| crystal | space group | functional | gravimetric heat capacity at constant volume (298 K) [J/g·K] |
|---|---|---|---|
| Na₂CdTeS | P3m1, No. 156 | r²SCAN+rVV10 | 0.374 |
| SrAg2SiSe3S | P1 | r²SCAN+rVV10 | 0.310 |
| Ag₂CdSiSe₂S₂ | C2, No. 5 | r2SCAN meta-GGA | 0.317 |
| Mn₂(SO₄)(OH)₂ | C2/c, No. 15 | r²SCAN+U | 0.717 |